DFT results

PET-MAD-S 1.6 (machine-learned potential) gives BiSc3S6 (space group P21/m, monoclinic) a G_Hill of 34.60 GPa, an E_Hill of 88.98 GPa, a ν (Hill average) of 0.286, an aggregate compressional wave velocity VP of 5.229 km/s, a transverse acoustic velocity vT in polycrystalline form of 2.863 km/s and a Debye temperature (elastic) of 344.0 K. PET-OMat-S (machine-learned potential) predicts that Y3Zn2Si4 (space group C2/m) has a G_Hill of 65.19 GPa, an E_Hill of 157.8 GPa, a ν (Hill average) of 0.210, an aggregate compressional wave velocity VP of 6.028 km/s, a transverse acoustic velocity vT in polycrystalline form of 3.653 km/s and a Debye temperature (elastic) of 448.4 K. PET-MAD-S 1.6 (machine-learned potential) predicts that Pb6Te3SeBr4 (space group P1, triclinic) has a G_Hill of 8.23 GPa, an E_Hill of 20.64 GPa, a highest Gamma-point phonon wavenumber of the calculated cell of 130.8 cm-1, a mixing energy relative to Pb3Te2Br2 and Pb3Se2Br2 in the C2/m structure of 4.009 meV/atom, a ν (Hill average) of 0.254 and an aggregate compressional wave velocity VP of 1.986 km/s. HSE gives Pd2K4TeSe3 (space group Cm, monoclinic) a G_Hill of 10.25 GPa, an E_Hill of 27.33 GPa, a mixing energy relative to K2PdSe2 and K2PdTe2 in the Cmc21 structure of 9.093 meV/atom, a ν (Hill average) of 0.333, an aggregate compressional wave velocity VP of 3.159 km/s and a transverse acoustic velocity vT in polycrystalline form of 1.581 km/s. r²SCAN gives MnZrSr2O6 (space group Fm-3m, cubic) (remark: not the ground state) a G_Hill of 109.6 GPa, an E_Hill of 273.6 GPa, an elastic modulus C11 of 357.5 GPa, an elastic modulus C12 of 93.29 GPa, an elastic modulus C44 of 96.68 GPa and a maximum local spin moment of 2.596 μB. GGA-PBEsol gives Mg5S3Te2 (space group Immm) a G_Hill of 42.04 GPa, an E_Hill of 103.2 GPa, a highest Gamma-point phonon wavenumber of the calculated cell of 322.1 cm-1, a ν (Hill average) of 0.227, an aggregate compressional wave velocity VP of 5.599 km/s and a transverse acoustic velocity vT in polycrystalline form of 3.328 km/s. r²SCAN predicts that BeCd3Te4 (space group P-43m) has a G_Hill of 18.06 GPa, an E_Hill of 47.73 GPa, an elastic modulus C11 of 60.33 GPa, an elastic modulus C12 of 36.80 GPa, an elastic modulus C44 of 24.06 GPa and a ν (Hill average) of 0.322. SevenNet-l3i5 (machine-learned potential) gives PtPdRb2O4 (space group Amm2, orthorhombic) a G_Hill of 10.67 GPa, an E_Hill of 28.06 GPa, a ν (Hill average) of 0.314, an aggregate compressional wave velocity VP of 2.853 km/s, a transverse acoustic velocity vT in polycrystalline form of 1.484 km/s and a Debye temperature (elastic) of 173.9 K. PET-OMat-S (machine-learned potential) gives GaZn3Pt4 (space group I4/mmm, tetragonal) a G_Hill of 62.54 GPa, an E_Hill of 167.5 GPa, an elastic modulus C11 of 242.7 GPa, an elastic modulus C12 of 148.6 GPa, an elastic modulus C13 of 138.6 GPa and an elastic modulus C33 of 226.8 GPa. MACE-MPA-0 (machine-learned potential) predicts that Cu5Co2 (space group R-3m, rhombohedral) has a G_Hill of 56.82 GPa, an E_Hill of 150.5 GPa, an elastic modulus C11 of 247.2 GPa, an elastic modulus C12 of 105.7 GPa, an elastic modulus C13 of 78.88 GPa and an elastic modulus C33 of 262.3 GPa. PET-OMAD-S+D3(BJ) (machine-learned potential) predicts that Bi2Sb2S3Te3 (space group Pm, monoclinic) has a G_Hill of 19.95 GPa, an E_Hill of 50.96 GPa and a ν (Hill average) of 0.277. r²SCAN gives BaAl3GaO7 (space group P63) a G_Hill of 86.98 GPa, an E_Hill of 221.7 GPa, a mixing energy relative to BaGa4O7 and BaAl4O7 in the P63/m structure of 10.81 meV/atom, a ν (Hill average) of 0.274, an aggregate compressional wave velocity VP of 7.757 km/s and a transverse acoustic velocity vT in polycrystalline form of 4.325 km/s.